W substituted at the Ru position in non-crystalline Ru₄₆W₂₈N₂₆ (mean of the per-site values) was studied in r2SCAN (remark: not checked against measurements; a learned potential made the glass; only 2 sites gave a value), where its substitution energy (against bulk W and bulk Ru) equals -0.44 eV.
Within HSE06, O vacancy with added N near the amorphous HfO₂/amorphous InGa₃Zn₂O₈ interface (in the amorphous HfO₂, 2.0 Å away from interface 1) (remark: one site in one model; the defect moves or rebonds away from this site) is found to have a net spin moment (charge state +5) of 0.00 μB, a length of the N atom's shortest bond, to O (charge state +5) of 1.221 Å and an intrinsic atomic orbital (IAO) charge of the N atom (charge state +5) of 0.35 e.
The reaction Hf-O + CH3OH → Hf-OCH3 + H-O of one molecule with one Hf-O bond in amorphous HfSiO4 (at one 2.11 Å bond picked as typical, with the attacked Hf bonded to 6 O, and the leaving O to 1 Si and 2 Hf at angles of 92° and 135° to the bond, at the transition state) was studied in r2SCAN+rVV10 (remark: a learned potential made the glass; other bonds change too; the attacked bond doesn't fully break), where its Bader charge of the attacked Hf equals 2.67 e, its Bader charge of the leaving O equals -1.46 e, its Bader charge of the molecule's O equals -1.27 e and its Bader charge of the transferred H equals 0.67 e.
Within HSE06 ΔSCF on r2SCAN+rVV10 geometries, a C atom (in C2H5S; bonded to 2 H, C and S) of reacted EtSH (split into C2H5S (on Si) and H (on Si)) on bare Si(111), with adatoms and rest atoms (2×2) (surface coverage 0.65 nm⁻²) (remark: its lab check passed, but had no case like this; the real surface's full reconstruction is left out; other products may be lower) is found to have a core-level C 1s binding energy (from the vacuum level of the adsorbate-free surface, calibrated to one measured line) of 289.88 eV.
Within r2SCAN, a free-standing 1.13 nm thick (110) film of CoSi₂ (space group Fm3̄m, no. 225) (slab of 6 atomic layers, ordered Cl adlayer (5 atoms/nm²) on the top surface, 300 K, transport along [11̄0]) (remark: not checked against measurements) is found to have a ballistic conductance per width of 8.34 G₀/nm, a ballistic conductance per cross-sectional area of 0.573 ×10¹⁵ S/m², a ratio to the bulk's ballistic conductance per area of 0.718, a ratio to the bulk's conductivity (at the same constant relaxation time) of 0.536 and a ratio to the clean film's ballistic conductance (along the same crystal direction) of 0.883.
The reaction GeH3SiH3(g) → GeH3* + SiH3* (dissociative adsorption) at two bonded surface atoms (bare Ge and bare Ge) on otherwise H-terminated Ge(110) (in-plane supercell area 1.36 nm²) was studied in r2SCAN+rVV10 (remark: not checked against measurements), where its adsorption energy before reaction (negative if bound) equals -0.44 eV and its reaction energy (from the separated reactants to the product, at the best site found) equals -1.99 eV.
An O atom (bonded to 4 Zn; 3.17 Å from the defect) at an O vacancy holding two H (charge 0; as two H on metals; the missing O was bonded to 1 Ga and 3 Zn; nearest metals Ga at 1.7 Å, Zn at 2.2 Å, Zn at 2.4 Å, Zn at 2.5 Å and Zn at 3.3 Å) in amorphous oxide of Ga and Zn in the atomic ratio 1:2 was studied in r2SCAN (remark: not checked against measurements; a learned potential made the glass; includes a lasting rearrangement of the glass; with the core hole its sign may differ), where its initial-state O 1s binding-energy shift (relative to its element's mean in the defect-free film) equals 0.00 eV and its initial-state O 1s binding-energy shift (relative to the same atom without the defect) equals 0.30 eV.
Within r2SCAN on r2SCAN+rVV10 geometries, a C atom (in C16H41HfN4, which has no bond to the surface; bonded to 2 H, N and C; C-N 1.46 Å, C-C 1.53 Å; one of 5 alike) of reacted Hf(NEt2)4 (turned into C16H41HfN4 (with H from the slab, with no bond to the surface)) on H-covered Ru(0001) (θ = 1 ML, fcc sites) (surface coverage 0.63 nm⁻²) (remark: other products may be lower; the hole is probably overscreened in this small cell; a charge-transfer final state, so the main line may lie higher) is found to have a Bader charge of C (with the core hole, counting its charge) of -0.73 e and an adsorbate's gain of Bader electrons with the core hole (which overstates the charge transfer) of 0.41.
Within LAK on r2SCAN geometries, an O atom (bonded to 4 In; 2.70 Å from the defect) at an O vacancy (charge 0; the missing O was bonded to 4 In; nearest metals In at 1.8 Å, In at 2.1 Å, In at 2.2 Å, In at 2.8 Å and In at 3.5 Å) in non-crystalline In–Ga–Zn oxide with [In]:[Ga]:[Zn] = 4:1:1 (remark: such values missed their lab check; a learned potential made the glass; includes a lasting rearrangement of the glass) is found to have a quadrupole coupling C_Q of ¹⁷O of -1.83 MHz.
Within HSE06, an O atom (bonded to 1 H at 0.97 Å, 1 Ga at 1.95 Å and 2 Zn at 2.02 to 2.10 Å; bonded to the added H; 2.4 Å into the amorphous InGa3Zn2O8 from the interface) at W on Ga's site with added H (charge +4; 2.5 Å into the amorphous InGa3Zn2O8 from the interface) in a stack of a-Al₂O₃ on a-InGa₃Zn₂O₈ (remark: one small model of the interface; includes a wider rearrangement of the stack; an unsure alignment; a lower structure may be missing) is found to have an intrinsic-atomic-orbital (IAO) charge of O (ground state) of -0.89 e.
Within r2SCAN+rVV10, the etch step (*N)3SiF + Cl(g) → (*N)2SiClF + *N• (Cl• breaking the Si-N back bond, from the Si side) on non-crystalline Si₃N₄ with areal densities of 4.3 fluorine atoms/nm² and 4.3 NH groups/nm² (pre-reaction Si–F 1.58 Å, Si–N 1.73/1.77/1.80 Å at the reacting Si, 1.80 Å bond cleaved, 1.16 nm² in-plane cell) (remark: one patch of a glass that a learned potential made; one site of one small amorphous model; the surface is metastable, as it has a lower form) is found to have a Si-Cl distance at the transition state (a bond that the reaction forms) of 2.29 Å and a Si-N distance at the transition state (a bond that the reaction breaks) of 2.02 Å.
Within PBEsol with a finer k-mesh on r2SCAN+rVV10 geometries, a short-circuited IrAl(110)/Hf₀.₅Zr₀.₅O₂(001)/IrAl(110) capacitor with a ferroelectric Pca2_1 film (single-domain ordered-alloy film of 8 cation layers, abrupt interfaces, CsCl-type IrAl coherently strained to the film, cubic fluorite as the polarization reference) (remark: the same calculation in r2SCAN+rVV10 missed its lab check; includes any change in the interface's bonding) is found to have a change in the electron barrier on polarization switching (pointing away from the electrode minus toward it) of -0.24 eV.
Within r2SCAN, I trapped at a vacancy of N in HfN (space group Fm3̄m, no. 225) (remark: not checked against measurements; the lowest interstitial has a host atom off its site, which may take a high barrier to reach; the small cell strains the interstitial, raising its energy; the small cell strains the trapped impurity, raising its energy) is found to have a log10 of the vacancies per host atom needed to trap half of the I (100 °C) of -75.6, a log10 of the vacancies per host atom needed to trap half of the I (400 °C) of -41.4 and a log10 of the vacancies per host atom needed to trap half of the I (800 °C) of -25.6.
The removal of one surface atom as AlBr3(g) on Al₂O₃ (amorphous, initially bare) after HBr adsorption to a surface coverage of 2.7 per square nanometer (1.11 nm² slab cell) was studied in RPBE//r2SCAN+rVV10 (remark: not checked against measurements; a rebuilt layer, which a real surface needn't reach; an upper bound; one patch of a glass that a learned potential made), where its removal energy (at the easiest site found, with any ligands taken from the surface) equals 5.59 eV.
A Ga atom (bonded to 4 O; 3.67 Å from the defect) at an O vacancy (charge +2; the missing O was bonded to 3 Ga; nearest metals Ga at 2.1 Å, Ga at 2.1 Å, Ga at 2.2 Å, Ga at 3.1 Å and Ga at 3.1 Å) in amorphous Ga2O3 was studied in r2SCAN (remark: not checked against measurements; a learned potential made the glass; without the cell's charged background, about 0.2 eV higher per unit of positive charge; with the core hole its sign may differ), where its initial-state Ga 1s binding-energy shift (relative to its element's mean in the defect-free film) equals 0.22 eV and its initial-state Ga 1s binding-energy shift (relative to the same atom without the defect) equals 0.26 eV.
Within HSE06-D3(BJ)//r2SCAN+rVV10, the reaction H2O(g) + H* → OH* + H2(g) (exchange with a surface group; the molecule's H atom bonds to the surface group's H atom, and the rest of the molecule stays on the surface) at a surface In atom on otherwise clean (112̄0)-oriented InN surface (in-plane supercell area 1.40 nm²) (remark: not checked against measurements; a higher saddle may lie on the way; the barrier may be largely the molecule's release from another site; the saddle covers only part of the step) is found to have an activation barrier (from the adsorbed state) of 1.61 eV, a transition-state energy (relative to the separated reactants) of 0.15 eV, a reverse barrier (from the adsorbed products) of 0.00 eV and an overall barrier (largest rise from any state to a later one, desorption included) of 1.78 eV.
Within optB86b-vdW on r2SCAN geometries, cadmium diffusing by the vacancy mechanism in Ni₂Si (space group Pnma, no. 62) (replacing nickel, paired with a nickel vacancy, b the shortest and c the longest axis) (remark: the same calculation in r2SCAN missed its lab check) is found to have an activation energy of diffusion at a fixed vacancy concentration of 1.00 eV.
Within r2SCAN+rVV10 with HSE06 band edges, a rhodium atom occupying a lead lattice site in B1 PbS (under the most favourable growth conditions for the dopant, Δμ_Rh = -0.24 eV and Δμ_Pb = -0.41 eV relative to the elemental phases) (remark: the defect may not keep this charge in a larger cell; not checked against measurements) is found to have a formation energy with Fermi level at valence band top (charge +3) of 1.95 eV and a formation energy with Fermi level at valence band top (charge +2) of 1.70 eV.
Within ωB97M-V/SMD//B3LYP-D4, the fourth intermediate in the aqueous cleavage of the Si-N bond of Si(OSiH3)2(NH2)-NHSiH3 (a cluster model of silicon oxynitride) by F⁻ with NH4⁺ (3 further explicit waters, etchant at 1 mol/L, its parts already together, associative path; at this point: adduct) is found to have a Si-N Wiberg bond order (bond to the leaving group) of 0.60, an intrinsic atomic orbital charge on the central Si of 1.78 e, an intrinsic atomic orbital charge on the leaving N of -1.15 e and a Si-F Wiberg bond order (new bond) of 0.47.
Within ωB97M-V/SMD//B3LYP-D4 with no outer waters, [Au(NO₃)(OH)]− in water (linear, singlet, ligand bound by 1 O; ligand, in any protonation state: nitrate) is found to have an intrinsic atomic orbital charge on Au of 0.49 e, an intrinsic atomic orbital charge on the NO3 ligand of -0.81 e, an intrinsic atomic orbital charge on the hydroxide ligand of -0.68 e and an intrinsic atomic orbital charge on the most positive H of 0.382 e.
Within PBE0-D3(BJ) on r2SCAN+rVV10 geometries, one triplet O2 molecule in amorphous phase of GeS₂ (lowest-energy interstitial site of one cell, centre 3.1 Å from the nearest pristine host atom, shortest contact with the host O···S 3.09 Å) (remark: not checked against measurements; a learned potential made the glass; the search can miss sites where the gas takes an electron or reacts) is found to have a solution energy (from the free gas, negative if bound) of -0.10 eV.
Within HSE06, Si on B's site next to a vacancy of B in BN (space group F-43m) (charge -1, spin 1/2, about Cs symmetry, nucleus: N with 2 B at 1.47 Å and 1 Si at 1.62 Å, 2.64 Å from the atom with the most spin) is found to have a net p spin on the atom (in its PAW sphere) of 0.022 electrons.
Within RPBE on r2SCAN geometries, Ag migration by the interstitial mechanism in Ti2AlN (space group P63/mmc) (remark: not checked against measurements) is found to have a migration barrier (within the (001) plane) of 0.14 eV, a upper bound on the migration barrier (in all three dimensions) of 9.12 eV and a solution energy at the highest saddle (against bulk Ag) of 2.62 eV.
the formation of rearranged TaCl₂(OH)⁻ and neutral Cl by DEA to TaCl₃(OH) in the gas phase was studied in PBE0-D3(BJ)//ωB97X-D3(BJ) (remark: not checked against measurements), where its thermochemical threshold energy at 0 K equals 3.43 eV.